Computed values

Task: estimate the r²SCAN+rVV10 on rescaled rev-vdW-DF2 geometries result for a single P-for-Rh substitution in the uppermost atomic plane of Rh(111) (remark: the same calculation in rev-vdW-DF2 missed its lab check on pure metals; the slab may have a lower magnetic state).
Answer: reaction energy of P-for-Rh substitution by PH3 gas, with 3/2 H2(g) and solid Rh as by-products -1.65 eV and impurity segregation energy, E(this site) − E(same site type 4.3 Å deep) -1.41 eV

Q: What does RPBE//rev-vdW-DF2 give for SiH3OH(a) → SiH2OH(a) + H(a) on the Mo(111) facet (remark: not checked against measurements)?
A: The reaction energy with each species adsorbed separately is -1.46 eV.

Task: estimate the PBE0-D3(BJ) on r²SCAN+rVV10 geometries result for the reaction Si-C + HF → Si-F + H-C of one molecule with one Si-C bond in amorphous Si-O-C network in which 9% of the atoms are C and none are H (model stoichiometry Si42C10O64) (one site selected for low TS energy, d(Si–C) = 1.97 Å, attacked Si with 2 O and 2 C neighbors, leaving C with 4 Si, ∠Si–C–Si = 84°, 104°, 129° from the attacked bond) (remark: barely checked against measurements; the glass is a bond-switching model; probably about 0.2 eV too low, to judge by coupled cluster on molecules).
Answer: reaction barrier measured from the free molecule and the empty glass 0.90 eV and E_act with respect to the molecule's most favorable state next to the bond 1.36 eV

Task: estimate the rev-vdW-DF2//r²SCAN+rVV10 result for the etch step (*Si)2(*SiCl)SiCl + CF2(g) → (*Si)(*SiCl)SiCl-CF2-*Si (CF2 inserting into the Si-Si back bond) on Cl-terminated Si(100)-(2×1) (one Cl per dimer atom) (supercell cross-section 1.18 nm²) (remark: r2SCAN+rVV10 missed its lab check on barriers).
Answer: E_act (adsorbed reactants → TS) 0.29 eV, transition-state energy minus the sum of the isolated reactant energies 0.18 eV, reverse activation energy 1.54 eV and overall energy barrier (largest rise from any state to a later one) 0.29 eV

Task: estimate the binary-encounter-Bethe (BEB) theory on Hartree-Fock orbitals with an ωB97M-V threshold result for gaseous CH3CHFCH3 (name: 2-fluoropropane) (remark: not checked against measurements; its ionization threshold is unsure).
Answer: electron collisional ionisation rate coefficient in a Maxwellian plasma with kT_e = 2 eV 6.1e-17 m³/s, electron collisional ionisation rate coefficient in a Maxwellian plasma with kT_e = 3 eV 7.5e-16 m³/s, electron collisional ionisation rate coefficient in a Maxwellian plasma with kT_e = 5 eV 6.8e-15 m³/s and electron collisional ionisation rate coefficient in a Maxwellian plasma with kT_e = 10 eV 4.6e-14 m³/s

Q: What does PBE0-D3(BJ)//ωB97X-D3(BJ) give for the gas-phase dissociation GeH2Et → GeH2 + C2H5 (remark: not checked against measurements)?
A: The BDE(0 K) is 2.05 eV.

Q: What does DD-RSH-CAM give for Ca on W's site in 2H-WSe2 (space group P63/mmc) (remark: this charge state isn't settled)?
A: The nearest-neighbour Ca–Se distance, charge state -3 is 2.68 Å and the calcium displacement from the lattice site in the -3 charge state is 0.01 Å.

Q: What does r²SCAN + Boltzmann transport with a constant relaxation time give for gamma2-CoZn13 (crystal structure from r²SCAN, lattice constants ordered c < b < a) (remark: this method missed its lab check on Hall coefficients for a constant mean free path)?
A: The ordinary RH at 295 K (low-field limit, directional average, negative if electron-like) is 2.61 ×10⁻¹⁰ m³/C.